Calculated properties

Q: What does SevenNet-l3i5 (machine-learned potential) give for PtNi3GeSi3 [Pm]?
A: The lowest ω_opt(Γ) (< 0 if imaginary) is 96.61 1/cm.

Q: What does PBE+D3(BJ) give for MoSSe [P-6m2] (+1.5% biaxial strain in the (0001) plane)?
A: The lowest ω_opt(Γ) (< 0 if imaginary) is 32.83 1/cm.

Q: What does MACE-MPA-0 (machine-learned potential) give for In2CuSn3 [P63/mmc]?
A: The lowest ω_opt(Γ) (< 0 if imaginary) is 23.14 1/cm.

Q: What does DFT (PBEsol) give for Mg3AsH3 [Pm-3m]?
A: The lowest ω_opt(Γ) (< 0 if imaginary) is -284.2 1/cm, the mean high-frequency relative permittivity is 6.218, the static refractive index n(0) averaged over directions is 2.494 and the birefringence (ne − no) is 0.000.

Task: estimate the SevenNet-l3i5 (machine-learned potential) result for Sr2PbTiO6 [Fm-3m].
Answer: lowest ω_opt(Γ) (< 0 if imaginary) -166.1 1/cm

Q: What does PET-OMat-S (machine-learned potential) give for Zr3NiSi4 [Pm]?
A: The lowest ω_opt(Γ) (< 0 if imaginary) is 103.2 1/cm.

Q: What does DFT (r2SCAN) give for LiBiGe2O6 [P4/mmm] (at 3 GPa)?
A: The lowest ω_opt(Γ) (< 0 if imaginary) is -219.0 1/cm.

Task: estimate the DFT (PBE) result for Al2O3 [Pnnm] (at 8 GPa).
Answer: lowest ω_opt(Γ) (< 0 if imaginary) 41.14 1/cm, mean high-frequency relative permittivity 2.824 and static refractive index n(0) averaged over directions 1.681
As measured, Al2O3 (phase not stated) at ambient pressure has an electronic permittivity of 3.1. As measured, Al2O3 (sapphire, R-3c) at ambient pressure has a refractive index of 1.762 (mean index).

Task: estimate the EAM (force field) result for titanium aluminide [P-6m2] (+0.8% biaxial strain in the (11-20) plane).
Answer: lowest ω_opt(Γ) (< 0 if imaginary) 79.28 1/cm

Q: What does PET-MAD-S 1.6 (machine-learned potential) give for LiPdGaH6 [P-31c]?
A: The lowest ω_opt(Γ) (< 0 if imaginary) is -82.73 1/cm.

Task: estimate the PET-MAD-S 1.6 (machine-learned potential) result for rock-salt scandium mononitride [Fm-3m] (-1.2% uniaxial strain along [110]).
Answer: lowest ω_opt(Γ) (< 0 if imaginary) 357.6 1/cm

Task: estimate the SevenNet-l3i5 (machine-learned potential) result for InAl5 [C2/m].
Answer: lowest ω_opt(Γ) (< 0 if imaginary) 40.22 1/cm

Task: estimate the PET-MAD-S 1.6 (machine-learned potential) result for B2NP [R3m] (+1.6% biaxial strain in the (11-20) plane).
Answer: lowest ω_opt(Γ) (< 0 if imaginary) 311.7 1/cm

Task: estimate the DFT (LDA) result for TlSe-type thallium indium disulfide (+4.5% shear strain between [001] and [100]).
Answer: lowest ω_opt(Γ) (< 0 if imaginary) 20.29 1/cm

Q: What does PET-OMat-S (machine-learned potential) give for InAlN2 [P3m1] (at 3 GPa)?
A: The lowest ω_opt(Γ) (< 0 if imaginary) is 146.2 1/cm.

Q: What does SevenNet-l3i5 (machine-learned potential) give for La3ScO6 [R3]?
A: The lowest ω_opt(Γ) (< 0 if imaginary) is 106.7 1/cm.

Task: estimate the DFT (PBE) result for zircon-type lutetium orthophosphate.
Answer: lowest ω_opt(Γ) (< 0 if imaginary) 122.7 1/cm

Task: estimate the PBE+D3 result for AlBNAs [P-6m2].
Answer: lowest ω_opt(Γ) (< 0 if imaginary) -117.8 1/cm

Q: What does MACE-MPA-0 (machine-learned potential) give for Ni9In3C [P4/mmm]?
A: The lowest ω_opt(Γ) (< 0 if imaginary) is 78.33 1/cm.

Task: estimate the DFT (PBE) result for Zn2SSe [P-4m2].
Answer: lowest ω_opt(Γ) (< 0 if imaginary) 79.28 1/cm, mean high-frequency relative permittivity 6.604 and static refractive index n(0) averaged over directions 2.570

Q: What does MACE-MPA-0 (machine-learned potential) give for Ni3Ag3Ga2 [Pmmm]?
A: The lowest ω_opt(Γ) (< 0 if imaginary) is 66.83 1/cm.

Q: What does DFT (PBE) give for SnSi7 [R3]?
A: The lowest ω_opt(Γ) (< 0 if imaginary) is 94.23 1/cm.

Task: estimate the DFT (PBE) result for Ru2GeSi [P21] (-1.5% uniaxial strain along [010]).
Answer: lowest ω_opt(Γ) (< 0 if imaginary) 130.9 1/cm

Task: estimate the DFT (PBEsol) result for MgBe2N2 [P-3m1].
Answer: lowest ω_opt(Γ) (< 0 if imaginary) 323.1 1/cm

Q: What does SevenNet-l3i5 (machine-learned potential) give for Na3As-type sodium antimonide (-1.2% biaxial strain in the (11-20) plane)?
A: The lowest ω_opt(Γ) (< 0 if imaginary) is 38.63 1/cm.

Task: estimate the SevenNet-0 (machine-learned potential) result for HfGeO4 [I41/a] (+2.25% uniaxial strain along [110], other dimensions held).
Answer: lowest ω_opt(Γ) (< 0 if imaginary) 118.7 1/cm

Q: What does rVV10 give for GaAsP2Se6 [R3]?
A: The lowest ω_opt(Γ) (< 0 if imaginary) is 33.49 1/cm.

Task: estimate the DFT (PBEsol) result for ScInGa2O6 [P-3m1].
Answer: lowest ω_opt(Γ) (< 0 if imaginary) 93.37 1/cm

Task: estimate the DFT (PBEsol) result for CoPd [P-6m2] (+1.5% uniaxial strain along [0001], other dimensions held).
Answer: lowest ω_opt(Γ) (< 0 if imaginary) 132.6 1/cm

Task: estimate the DFT (PBEsol) result for BaCaTi2O6 [P4/mmm].
Answer: lowest ω_opt(Γ) (< 0 if imaginary) -143.6 1/cm

Q: What does PET-MAD-S 1.6 (machine-learned potential) give for wurtzite GaAs [P63mc] (-2.25% uniaxial strain along [11-20], other dimensions held)?
A: The lowest ω_opt(Γ) (< 0 if imaginary) is 64.00 1/cm.

Q: What does EAM (force field) give for Co3Pt2 [C2/m]?
A: The lowest ω_opt(Γ) (< 0 if imaginary) is 100.6 1/cm.